Computed values

abstraction reaction NbF5 + SiCl3 → NbF4 + SiCl3F in the gas phase by PW6B95-D3(BJ)//ωB97X-D3(BJ) (remark: the same calculation in ωB97M-V missed its lab check on transition metals' reaction enthalpies) → reaction enthalpy ΔH_r (298 K) -124.8 kJ/mol
gas-phase protolysis Pt(CH3)2(cod) + N2H4 → Pt(NH2NH)(CH3)(cod) + CH4, cod: 1,5-cyclooctadiene by PBE0-D3(BJ)//ωB97X-D3(BJ) (remark: the same calculation in ωB97M-V missed its lab check on transition metals' reaction enthalpies) → reaction enthalpy ΔH_r (298 K) -34.2 kJ/mol
metathesis reaction SiH3N(CH3)2 + SiH2I2 → SiH3I + SiH2IN(CH3)2 in the gas phase by ωB97M-V//ωB97X-D3(BJ) (remark: not checked against measurements) → reaction enthalpy ΔH_r (298 K) -24.1 kJ/mol, Gibbs free energy change for the reaction at 100 °C and 1 bar -20.0 kJ/mol, Gibbs free energy change for the reaction at 200 °C and 1 bar -18.6 kJ/mol, Gibbs free energy change for the reaction at 300 °C and 1 bar -17.3 kJ/mol, Gibbs free energy change for the reaction at 400 °C and 1 bar -15.9 kJ/mol
the gas-phase reaction HfEtCl3 → HfHCl3 + C2H4 by ωB97M-V//PBE0-D3(BJ) (remark: not checked against measurements) → ΔrH(298 K) 135.9 kJ/mol, Gibbs free energy of reaction at 298 K and 1 bar 94 kJ/mol, Gibbs free energy of reaction at 500 K and 1 bar 64 kJ/mol, Gibbs free energy of reaction at 700 K and 1 bar 34 kJ/mol
gas-phase protolysis Ni(tmeda)Cl2 + HCOOH → Ni(tmeda)(HCOO)Cl + HCl, tmeda: tetramethylethylenediamine by PW6B95-D3(BJ)//ωB97X-D3(BJ) (ωB97X-V for some structures) (remark: the same calculation in ωB97M-V missed its lab check on transition metals' reaction enthalpies) → reaction enthalpy ΔH_r (298 K) 20.0 kJ/mol
insertion reaction MoO2Br2 + SiF2 → MoO2(SiBrF2)Br in the gas phase by CCSD(T)//ωB97X-D3(BJ) (remark: the same calculation in ωB97M-V missed its lab check on transition metals' reaction enthalpies; a species has a lower, rearranged form) → reaction enthalpy ΔH_r (298 K) -93.5 kJ/mol
gas-phase reaction Al(CH3CH(CH2)CH3)2(N(CH3)2) → Al(CH3CH(CH2)CH3)(N(CH3)2)(CH3) + CH3CHCH2 by rev-vdW-DF2//PBE0-D3(BJ) (remark: not checked against measurements) → heat of reaction, ΔH, at 298 K 73.8 kJ/mol
the gas-phase reaction Al(CH3CH(CH2)CH3)Cl2 → Al(CH3)Cl2 + CH3CHCH2 by r2SCAN-D4//PBE0-D3(BJ) (remark: not checked against measurements) → heat of reaction, ΔH, at 298 K 79.7 kJ/mol
gas-phase reaction TeHF → Te + HF by ωB97M-V//PBE0-D3(BJ) (remark: not checked against measurements; spin-orbit coupling is treated only roughly) → ΔrH(298 K) 42.0 kJ/mol, Gibbs free energy of reaction at 298 K and 1 bar 14 kJ/mol, Gibbs free energy of reaction at 500 K and 1 bar -6 kJ/mol, Gibbs free energy of reaction at 700 K and 1 bar -26 kJ/mol
gas-phase reaction V(NMe2)4 + H2O → V(NMe2)3(OH) + HNMe2 by PBE0-D3(BJ) (remark: not checked against measurements) → ΔrH(298 K) -24.4 kJ/mol, reaction entropy at a temperature of 298 K and a pressure of 1 bar 44 J/(mol K)
gas-phase reaction IrF6 + NH3 → IrF5(NH2) + HF by ωB97M-V//PBE0-D3(BJ) (remark: not checked against measurements; a ground state's spin is unsure) → ΔrH(298 K) -72.9 kJ/mol, Gibbs free energy of reaction at 298 K and 1 bar -78 kJ/mol, Gibbs free energy of reaction at 500 K and 1 bar -82 kJ/mol, Gibbs free energy of reaction at 700 K and 1 bar -87 kJ/mol
gas-phase insertion Pt(CH3)2(cod) + SiCl2 → Pt(SiCl2CH3)(CH3)(cod), cod: 1,5-cyclooctadiene by r2SCAN-D4//ωB97X-D3(BJ) (remark: the same calculation in ωB97M-V missed its lab check on transition metals' reaction enthalpies) → reaction enthalpy ΔH_r (298 K) -278.9 kJ/mol